Relaxed structures from a DFT study of the aqueous oxidation of the Si-Ge bond of Si(OH)3-GeH3 (a cluster model of SiGe) by H2O2 with NH3; 3 further explicit waters, its parts already together, multistep oxidation

They can include metastable forms and fragments. Learned potentials proposed many of the starting structures.

The reactants' complex (1 Ge, 17 H, 1 N, 8 O and 1 Si atoms, singlet), relaxed in B3LYP-D4 in a continuum of water:
28
pbc="F F F"
O 1.926 -0.96 -0.187
Si 0.446 -1.144 0.541
O -0.563 -1.954 -0.54
O -0.267 0.244 0.881
Ge 0.847 -2.518 2.453
O 1.592 0.614 -2.501
O 1.388 2.032 -2.335
N -2.017 1.366 -0.792
O -0.9 -0.381 -2.793
O -1.281 0.743 3.298
O 1.152 2.391 0.295
H 1.933 -0.364 -0.972
H -0.292 -2.848 -0.803
H -1.83 2.371 -0.87
H 1.723 -1.788 3.497
H 1.568 -3.839 2.1
H -0.474 -2.898 3.158
H 0.677 0.278 -2.71
H 1.325 2.141 -1.34
H -1.834 0.906 -1.701
H -1.358 0.92 -0.07
H -2.997 1.227 -0.525
H -0.856 -1.077 -2.094
H -1.169 -0.829 -3.609
H -0.879 0.549 2.405
H -0.523 0.901 3.88
H 0.652 1.572 0.592
H 2.01 2.345 0.742

The products' complex (1 Ge, 17 H, 1 N, 8 O and 1 Si atoms, singlet), relaxed in B3LYP-D4 in a continuum of water:
28
pbc="F F F"
O -1.036 -0.737 1.44
Si -1.742 -0.032 0.203
O -3.358 -0.41 0.08
O -1.801 1.616 0.262
Ge -1.337 0 -2.935
O 0.759 0.576 2.816
O -0.976 -0.46 -1.207
N 0.769 -2.602 1.062
O 1.788 -0.862 -0.986
O 0.481 2.783 -0.676
O 2.292 1.284 0.73
H -0.03 -1.886 1.256
H -3.6 -1.318 0.309
H -0.987 2.081 -0.058
H -0.518 1.264 -3.239
H -2.849 0.249 -3.045
H -0.87 -1.206 -3.76
H 0.021 0.103 2.311
H 0.336 1.339 3.237
H 0.391 -3.493 0.727
H 1.323 -2.771 1.907
H 1.364 -2.174 0.325
H 0.827 -0.698 -1.115
H 2.078 -0.116 -0.415
H 0.538 2.49 -1.599
H 1.2 2.291 -0.209
H 3.151 1.629 1.017
H 1.786 1.058 1.56

The reactants' complex (1 Ge, 17 H, 1 N, 8 O and 1 Si atoms, singlet), relaxed in B3LYP-D4 in a continuum of water:
28
pbc="F F F"
O 1.936 -0.935 -0.181
Si 0.46 -1.097 0.559
O -0.556 -1.932 -0.496
O -0.25 0.3 0.871
Ge 0.862 -2.412 2.512
O 1.597 0.579 -2.534
O 1.404 2.002 -2.404
N -2.019 1.378 -0.81
O -0.904 -0.406 -2.781
O -1.079 0.853 3.355
O 1.157 2.434 0.213
H 1.942 -0.36 -0.981
H -0.286 -2.83 -0.743
H -1.84 2.382 -0.908
H 1.854 -1.714 3.468
H 1.444 -3.809 2.193
H -0.446 -2.637 3.306
H 0.679 0.245 -2.73
H 1.338 2.138 -1.412
H -1.837 0.902 -1.712
H -1.352 0.95 -0.083
H -2.996 1.237 -0.536
H -0.858 -1.087 -2.068
H -1.183 -0.87 -3.585
H -0.767 0.629 2.434
H -0.975 0.028 3.852
H 0.663 1.622 0.537
H 2.014 2.41 0.666

An intermediate (1 Ge, 17 H, 1 N, 8 O and 1 Si atoms, singlet), relaxed in B3LYP-D4 in a continuum of water:
28
pbc="F F F"
O -0.215 -0.042 -1.718
Si -1.633 0.532 -0.949
O -2.615 -0.379 -2.07
O -2.231 2.012 -1.483
Ge -2.496 -0.727 0.939
O -0.618 1.327 0.345
O 0.126 2.532 -0.053
N 1.101 -2.085 -0.232
O 2.926 -0.344 1
O 0.83 0.483 2.457
O 2.205 1.199 -1.23
H 1.446 0.659 -1.547
H -3.567 -0.228 -1.981
H -1.781 2.765 -1.069
H -2.382 -0.121 2.361
H -1.81 -2.119 1.032
H -4.004 -1.047 0.746
H -0.403 -0.468 -2.568
H 0.956 2.152 -0.446
H 0.449 -2.478 0.457
H 1.88 -1.591 0.259
H 0.595 -1.389 -0.824
H 3.745 -0.521 1.486
H 2.266 0.003 1.66
H 0.918 1.256 3.034
H 0.254 0.782 1.704
H 1.471 -2.841 -0.816
H 2.587 0.676 -0.493
